Calculated properties

Calculations on a Cl atom (in Cl3GeH2HfO3; bonded to Hf; accepting an H bond from O; one of 3 alike) of the adsorbed product of the step Ge-O-H* + HfCl4 → Ge-O-HfCl3* + HCl (earlier: GeCl4 binds at O-H and loses Cl as HCl, then H2O replaces the grafted group's Cl with OH, releasing HCl (three times)) on (101)-oriented α-cristobalite SiO2 with a single-silanol surface concentration of 4.9 × 10¹⁴ cm⁻² (at a coverage of 0.61/nm²) with HSE06 ΔSCF on r2SCAN+rVV10 geometries (remark: its lab check passed, but had no case like this; the product may have lower forms) yield a Cl 2p3/2 core-level binding energy (CLBE, from the surface's pre-adsorption vacuum level, aligned to one measured peak) of 204.57 eV. Calculations on TiCl4 adsorbed on the bare (111) facet of Pt (not dissociated, surface concentration 0.94E14 cm-2) with RPA@PBEsol//r2SCAN+rVV10 (remark: not checked against measurements) yield an energy of adsorption, negative when adsorption is favorable of -1.67 eV. With rev-vdW-DF2, we obtain for the band of the Ge-Si stretch of Si bonded to three C and Ge (mixed with the motion of the slab's own bonds; one mode per cell) at the reacting site after the step Ge-H* + SiMe3(NMe2) → Ge-SiMe3* + HNMe2 on (2×1)-reconstructed Ge(100) surface with each dimer atom capped by a single H (lateral cell size 1.3 nm²) (remark: the product may have lower forms) a vibrational frequency in the harmonic approximation of 327 1/cm. Calculations on a regular Si-Si bond near the interface of SiO2 on Si0.5Ge0.5(001) strained to Si (1.6 Å into the Si0.5Ge0.5 from interface 1, total charge 0, reaction: among the atoms of Si-Si + H2O, a step that breaks Si-Si and O-H and forms Si-O, Si-H and Si-O) with DFT-r2SCAN (remark: one path at one site in one model; not checked against measurements) yield an initial-state energy relative to the isolated neutral site and gas-phase H2O of -0.28 eV and an EFS − E(site⁰) − E(H2O, gas) of -0.01 eV. Calculations on the ionizing collision of an electron with a free NiFCl molecule producing NiF + Cl⁺ + 2e with PBE0-D3(BJ)//ωB97X-D3(BJ) (remark: not checked against measurements) yield a thermochemical reaction threshold ΔE(0 K) of 17.26 eV. With B2GP-PLYP-D3(BJ)//ωB97X-D3(BJ), we obtain for the gas-phase dissociative ionization e⁻ + InMe2(NMe3) → InMe2⁺ + NMe3 + 2 e⁻ (remark: not checked against measurements) a thermochemical reaction threshold ΔE(0 K) of 6.50 eV. Calculations on the reaction SiHCl(g) → SiHCl* (addition to dangling bonds; the Si atom bridges the two sites) at two neighbouring top atoms (bare C and bare C) on otherwise H-terminated 4H-SiC(000-1) (0.98 nm² slab cell) with HSE06-D3(BJ)//r2SCAN+rVV10 (remark: r2SCAN+rVV10 missed its lab check on barriers; a spin crossing wasn't calculated; the saddle may be that of another motion) yield an energy barrier measured from the adsorbed state of 0.04 eV, a ΔE‡ measured from the infinitely separated reactants of -3.32 eV and a reverse reaction barrier of 1.84 eV. With B3LYP-D4/C-PCM with no outer waters, we obtain for [Cr(NH3)2(OH)(H2O)3]²⁺(aq) (spin-3/2 octahedral complex) a highest harmonic vibrational frequency of 3805 1/cm. With DFT-r2SCAN, we obtain for the coherent twin boundary on (111) in BeTe (F-43m) (a rotation twin, repeated every 36 Å) (remark: not checked against measurements; a shift away from the gap comes only from the repetition) a calculated band-gap shrinkage of -0.038 eV, a ΔE_VBM (E_VBM minus that of the perfect crystal) of 0.010 eV and a CBM shift relative to the perfect crystal of 0.048 eV. With rev-vdW-DF2, we obtain for an ordered monolayer of the alcohol C10H5F17O (R-OH → RO* + H*, R = 1H,1H,2H,2H-perfluorodecyl, H* on a surface anion) on clean α-Al2O3(0001) surface (remark: not checked against measurements; a small difference, which magnifies errors; at one density or more, a surface atom has sunk, which raises the work function, and another form may be as low) an energy change per molecule added on taking the packing density from 2.04 to 2.56 per nm² (negative if energy is released) of -1.0 eV. With HSE06 on r2SCAN+rVV10 geometries, we obtain for polar orthorhombic (Pca21) Hf0.5Zr0.5O2 with La on 6.25% of the cation sites and compensating vacancies on 1.56% of the O sites ((001) film at -3% biaxial strain, one quasi-random Hf15Zr15La2O63 cell, lowest unconstrained path found for polarization reversal in 32 formula units) a calculated bandgap (at the transition state) of 5.25 eV. With DFT (LDA), we obtain for BaTiO3 perovskite (1 Ca_Ti + 1 O vacancy per 8 f.u.) (Pm-symmetry configuration, lowest in energy of those found, stress σ = 0, pseudocubic directions with c ≥ b ≥ a) (remark: the same calculation in r2SCAN+rVV10 missed its lab check; a lower form of the perovskite cell exists; functionals give different space groups; the cell is polar, so this may be a frozen ferroelectric's response) a frequency of the a-polarised soft phonon of 36 1/cm, a soft-mode frequency (E ∥ b) of 165 1/cm, a soft-mode frequency (E ∥ c) of 152 1/cm, a proportion of the ionic dielectric response along a arising from the soft phonon of 0.14, a relative contribution of the soft mode to the lattice dielectric constant along b of 0.12 and a relative contribution of the soft mode to the lattice dielectric constant along c of 0.18.